Within DFT (r2SCAN), A15 Cr3Si (without spin polarization) is found to have a volumetric mass density of 6.80 g/cm^3, an E_coh of 3.94 eV/atom and a DOS at EF of 0.64 per eV per atom. Measurements on Cr3Si (cubic, Pm-3n) find a density of 6.4 g/cm³ (298 K).
Within spin-polarised G0W0 from HSE06, O3-type NaCrS2 (R-3m, no. 166) (start: HSE06) is found to have an energy of the lowest unoccupied d state relative to the CBM (G0W0 on HSE06) of 0.00 eV.
Within hybrid DFT (HSE06), Bi4Th3O11I2 (Cm) is found to have a calculated lowest direct bandgap of 2.63 eV.
Within DFT (r2SCAN), CsGdO2 (P63/mmc) is found to have a cell volume per atom of 19.1 Å³ per atom.